Calculated properties

| Compound | System | Functional | Remark | Result |
|---|---|---|---|---|
| B3 aluminium arsenide | Be on the Al site, N_defect = 1e20 cm^-3, charge state -1, free-carrier scattering omitted | r²SCAN + T-matrix and Boltzmann transport | this method missed its lab check on dopants that give free carriers; the defect's scattering is probably a little low | mean phonon-defect scattering rate τ⁻¹ at 0.5 THz from the force-constant perturbation VK alone 0.00037 ns⁻¹; mean phonon-defect scattering rate τ⁻¹ at 1 THz from the force-constant perturbation VK alone 0.0099 ns⁻¹; mean phonon-defect scattering rate τ⁻¹ at 1.5 THz from the force-constant perturbation VK alone 0.083 ns⁻¹; mean phonon-defect scattering rate τ⁻¹ at 2 THz from the force-constant perturbation VK alone 0.38 ns⁻¹; mean phonon-defect scattering rate τ⁻¹ at 3 THz from the force-constant perturbation VK alone 5.7 ns⁻¹; mean phonon-defect scattering rate τ⁻¹ at 4 THz from the force-constant perturbation VK alone 3.5 ns⁻¹ |
| N on O's site in amorphous In-Ga-Zn oxide (In:Ga:Zn = 2:1:1) | at an O site originally bonded to In at 2.10 Å, In at 2.17 Å, In at 2.19 Å, In at 2.38 Å | DD-PBE0 | a learned potential made the glass; not checked against measurements, and a related check on crystals missed; a single hole may be bound too weakly; one site in one model | (−/0) charge transition level below the CBM 1.45 eV; (−/0) charge transition level above the VBM 1.86 eV |
| amorphous phase of In-Ga-Zn-O with 3:1:1 cation stoichiometry | O atom (bonded to 4 In at 2.12 to 2.31 Å), sample 3, generated by quenching, no defect introduced | r²SCAN with semicore states | such values missed their lab check; a learned potential made the glass | ¹⁷O quadrupole coupling C_Q (eQV_zz/h) 5.70 MHz |
| amorphous phase of In-Ga-Zn-O with 10:1:1 cation stoichiometry | O atom (bonded to 4 In; 3.56 Å from the defect) at an O vacancy holding one H (charge -1; as H on metal; the missing O was bonded to 4 In; nearest metals In at 2.2 Å, In at 2.4 Å, In at 2.5 Å, In at 2.6 Å and In at 2.6 Å) | r2SCAN | not checked against measurements; a learned potential made the glass; it may ionize in a larger cell; metals trap two of the electrons, and in HSE06 such forms are almost never as stable as charge +1; without the cell's charged background, about 0.2 eV higher per unit of positive charge; with the core hole its sign may differ | O 1s BE shift (initial state only) vs. mean O BE of the defect-free film -0.01 eV; O 1s binding energy shift in the initial-state approximation, relative to the same atom without the defect 0.02 eV |
| anatase TiO2:Ba (1 Ba replacing Ti, 1 O vacancy, 8-formula-unit cell) | most favorable arrangement found, P1 symmetry, no external stress, a ≤ b in the ideal anatase frame | PBEsol | not checked against measurements; the anatase cell is probably only metastable; the anatase cell is partly reconstructed; an anion lies between two sites, so this means little; functionals give different space groups; includes local shifts around the defects | average polar shift of Ti in the a direction 0.003 Å; avg. Ti polar shift ∥ b 0.159 Å; mean polar off-centring of titanium along the c axis 0.164 Å |
| formation of 2 H* from surface-bound H2 on the (111) facet of Rh with CH2CHCH2 already adsorbed at an areal density of 3.0 nm⁻² | A = 1.01 nm² | r²SCAN+rVV10//rev-vdW-DF2 | not checked against measurements; an adsorbed state may be short-lived; it may split as it lands; the slab's lower magnetic state isn't used | reaction energy with each species adsorbed separately -0.75 eV |
| transfer of one oxygen atom from adsorbed MoO2Cl2 to the Mo/N-terminated β-Mo2N(001) surface to leave adsorbed MoOCl2 | - | r²SCAN+rVV10//rev-vdW-DF2 | the same calculation in rev-vdW-DF2 missed its lab check; it probably has a faster way to split | reaction barrier measured from the adsorbed reactant 1.71 eV; transition-state energy relative to the gas-phase reactant -4.33 eV |
| (2×1) phase of H-covered Ge(001) | reaction H* + H* → H2(g) (recombinative desorption) at neighbouring atoms of two dimers in one row (Ge-H and Ge-H), surface supercell of 2.56 nm² | transition-state theory on r²SCAN+rVV10 | this method missed its lab check on barriers | log10 of the rate constant in s⁻¹ at 300 °C -0.9; log10 of the rate constant in s⁻¹ at 400 °C 1.2; log10 of the rate constant in s⁻¹ at 500 °C 2.8 |
| a-InGaZnO (In:Ga:Zn = 3:2:1) with one O atom replaced by N | O site with bonds to Ga (1.86, 1.95 Å) and In (2.15 Å) before defect formation, εF at the CBM, μ = ½E(N2) and ½E(O2) | r2SCAN | a learned potential made the glass; not checked against measurements, and a related check on crystals missed; one site in one model | defect formation energy, q = +1 4.92 eV; defect formation energy, q = -1 4.04 eV |
| bare bixbyite Y2O3(111) | surface Y atom (bonded to 5 O; 0.8 Å below the surface's top heavy atom; one of 12 alike) | r²SCAN ΔSCF on r²SCAN+rVV10 geometries | its lab check passed, but had no case like this; less sure for a transition metal in a compound | ΔBE(Y 3d5/2) vs. the substrate peak 0.03 eV; Y 3d5/2 XPS shift due to initial-state effects, measured from the substrate's own peak -0.08 eV; Y 3d5/2 final-state shift vs. the substrate line 0.11 eV |
| amorphous phase of In-Ga-Zn-O with 2:3:1 cation stoichiometry | In atom (bonded to 6 O; 2.54 Å from the defect) at interstitial H (charge -1; as a hydroxyl; nearest metals Ga at 2.5 Å, In at 2.5 Å, Ga at 2.6 Å, Ga at 3.0 Å and Ga at 3.0 Å) | r2SCAN | such values missed their lab check, which had only other elements; a learned potential made the glass; it may ionize in a larger cell; metals trap two of the electrons, and in HSE06 such forms are almost never as stable as charge +1 | ¹¹⁵In C_Q 229 MHz; EFG asymmetry parameter η 0.37 |
| gaseous COF2 | - | PBE0-D3(BJ) | - | permanent dipole moment 1.10 D; ε_HOMO -10.40 eV; theoretical E_gap (HOMO-LUMO) 9.94 eV; zero-point vibrational energy (ZPVE) 37.5 kJ/mol; S° at T = 298 K 259 J/(mol K); ω of the strongest IR band (harmonic) 1996 cm^-1 |